Computed values

Crystal, System, Method, Remark, "H_rel (298 K, separated reactants as zero) [kJ mol⁻¹]"
pre-reaction complex of the gas-phase protolysis Ta(OH)2F3 + H2O → Ta(OH)3F2 + HF, singlet, PW6B95-D3(BJ)//ωB97X-D3(BJ), not checked against measurements, -69.2
the reactant complex of the gas-phase insertion SiH(N(CH3)2)3 + GeH2 → CH3N(CH3)Si(GeH3)(N(CH3)2)N(CH3)CH3, singlet, PBE0-D3(BJ)//ωB97X-D3(BJ), not checked against measurements, -101.9
pre-reaction complex of the gas-phase protolysis TaCl4F + HF → TaCl3F2 + HCl, singlet, ωB97M-V//ωB97X-D3(BJ), not checked against measurements, -30.7
the reactant complex of the gas-phase oxidative addition CuI + N2H4 → Cu(NH2)2I, singlet, r²SCAN-D4//ωB97X-D3(BJ), not checked against measurements, -166.3
product complex of the gas-phase ligand exchange Co(acac)2 + AlH(CH3)2 → CoH(acac) + Al(acac)(CH3)2, quartet; acac: acetylacetonate, r²SCAN-D4//ωB97X-D3(BJ), not checked against measurements, -141.8
exit-channel complex of the gas-phase TiH3F + SiH4 → TiH4 + SiH3F ligand exchange, singlet, PBE0-D3(BJ)//ωB97X-D3(BJ), not checked against measurements, 42.7
the reactant complex of the gas-phase protolysis W(CH3O)2Cl3 + CH3OH → W(CH3O)3Cl2 + HCl, doublet, ωB97M-V//ωB97X-D3(BJ), not checked against measurements; strong spin-orbit coupling is left out, -94.8
entrance-channel complex of the gas-phase Pt(CH3)2(CO)2 + NH2 → Pt(CH2)(CH3)(CO)2 + NH3 abstraction, doublet, PW6B95-D3(BJ)//ωB97X-D3(BJ), not checked against measurements, 0.2
reactant complex of the gas-phase addition MoO2(acac)2 + SiH2Cl2 → MoO(SiH2ClO)(acac)2Cl, singlet; acac: acetylacetonate, PW6B95-D3(BJ)//ωB97X-D3(BJ), not checked against measurements, -28.9
the reactant complex of the gas-phase abstraction RuCl4 + CH3 → RuCl3 + CH3Cl, doublet, PW6B95-D3(BJ)//ωB97X-D3(BJ), not checked against measurements; a ground state's spin is unsure, -101.4
reactant complex of the gas-phase ligand exchange Co(tmeda)Cl2 + SiH2Cl2 → CoH(tmeda)Cl + SiHCl3, quartet; tmeda: tetramethylethylenediamine, PBE0-D3(BJ)//ωB97X-D3(BJ), not checked against measurements, -22.6
reactant complex of the gas-phase addition Nb((CH3)3CN)(N(CH3)2)3 + BH3 → NbH(BH2NC(CH3)3)(N(CH3)2)3, singlet, PW6B95-D3(BJ)//ωB97X-D3(BJ), not checked against measurements, -199.5